Computed values

* tetragonal AlGaAs₂ (001) [zincblende (100)]/SiO₂ (001) [I-42d]: r²SCAN+rVV10 with HSE06 band edges valence band offset ΔE_v (positive if lower in SiO₂) 4.85 eV, conduction band offset ΔE_c (positive if lower in SiO₂) -1.23 eV
* hexagonal La (0001) on top of tetragonal ZnGeAs₂ (101): r²SCAN+rVV10 (remark: this method failed a lab check: work of separation) work of separation W_sep 2.17 J/m^2
* P-31c Ti3O(10-10) on F-43m ZnS(110): r²SCAN+rVV10 with HSE06 band edges (remark: this method failed a lab check: a barrier's change between two metals on one substrate) electron injection barrier 1.39 eV, hole injection barrier 2.01 eV
* P-6m2 TaN(10-10) on R3c LiNbO3(11-20): r²SCAN+rVV10 with HSE06 band edges (remark: this method failed a lab check: a barrier's change between two metals on one substrate) electron injection barrier 1.46 eV, hole injection barrier 3.57 eV
* TaB2 on InAlP2(001): r²SCAN with HSE06 band edges (remark: this method failed a lab check: a barrier's change between two contacts on one III–V crystal; this method failed a lab check: a barrier's change between two nitrides or other such compounds on Si or Ge) electron injection barrier 1.04 eV, hole injection barrier 1.19 eV
* YNi3 on α-Ga2O3(0001): r2SCAN meta-GGA interfacial energy per unit area (γ_int) -3.46 J/m^2
* Si₀.₈₇₅Ge₀.₀₆₂₅Sn₀.₀₆₂₅/Ge₀.₄₀₆₂₅Si₀.₅₉₃₇₅ heterojunction on Ge(001): HSE06+SOC conduction band offset ΔE_c (positive if lower in Si₀.₈₇₅Ge₀.₀₆₂₅Sn₀.₀₆₂₅) 0.150 eV, valence band offset ΔE_v (positive if lower in Ge0.40625Si0.59375) -0.128 eV, calculated energy gap of Si₀.₈₇₅Ge₀.₀₆₂₅Sn₀.₀₆₂₅ 0.592 eV, calculated energy gap of Ge0.40625Si0.59375 0.614 eV
* PbHfO3/KTaO3 on KTaO3(001): a dielectric-dependent hybrid+SOC (remark: this method failed a lab check: barrier for electrons) conduction band offset ΔE_c (positive if lower in PbHfO₃) -0.174 eV
* Cmcm CaAg(111) on R3m InGaZnO4(11-20): r²SCAN+rVV10 with HSE06 band edges (remark: this method failed a lab check: a barrier's change between two metals on one substrate) electron injection barrier -0.05 eV, hole injection barrier 3.04 eV
* cubic ScPt₃ (110) on top of rhombohedral KErTe₂ (10-14): r²SCAN+rVV10 minimum interfacial distance 2.61 Å, interfacial dipole 1.46 eV
* trigonal CaZn₂P₂ (0001)/InSe (0001) [P6₃/mmc]: r²SCAN+rVV10 with HSE06 band edges valence band offset ΔE_v (positive if lower in InSe) 1.39 eV, conduction band offset ΔE_c (positive if lower in InSe) 1.77 eV
* L12 VRh₃ (110) on top of spinel MgSc₂S₄ (110): r²SCAN+rVV10 minimum interfacial distance 2.24 Å, interfacial dipole 0.12 eV